Computed values

[r²SCAN molecular dynamics] Si2N2O, primary knock-on nitrogen atom, sinoite structure, axes c < b < a, PKA bonded to 3 Si, 200-atom supercell, 0 K, recoil about 3° off [010] and 26° from the nearest bond direction, impact parameter 0.6 Å to the N atom 2.8 Å ahead (remark: this method missed its lab check in oxides; from the kinematics of one head-on collision with a free atom): minimum hydrogen ion kinetic energy to reach the recoil threshold for any stable defect = 104 eV, minimum helium ion kinetic energy to reach the recoil threshold for any stable defect = 37.6 eV, minimum boron ion kinetic energy to reach the recoil threshold for any stable defect = 26.4 eV, minimum fluorine ion kinetic energy to reach the recoil threshold for any stable defect = 26.6 eV, minimum argon ion kinetic energy to reach the recoil threshold for any stable defect = 33.8 eV, minimum arsenic ion kinetic energy to reach the recoil threshold for any stable defect = 49.0 eV
[r²SCAN molecular dynamics] InP [No. 216], primary knock-on phosphorus atom, 4 In nearest neighbours, 144-atom supercell at 0 K, initial velocity ~3° from [111] and 68° from the vector to one of those neighbours, aimed to miss the In atom 4.4 Å ahead by 2.2 Å (remark: not checked against measurements; from the kinematics of one head-on collision with a free atom): minimum hydrogen ion kinetic energy to reach the recoil threshold for any stable defect = 71.2 eV, minimum helium ion kinetic energy to reach the recoil threshold for any stable defect = 21.4 eV, minimum boron ion kinetic energy to reach the recoil threshold for any stable defect = 11.3 eV, minimum fluorine ion kinetic energy to reach the recoil threshold for any stable defect = 9.22 eV, minimum argon ion kinetic energy to reach the recoil threshold for any stable defect = 8.83 eV, minimum arsenic ion kinetic energy to reach the recoil threshold for any stable defect = 10.5 eV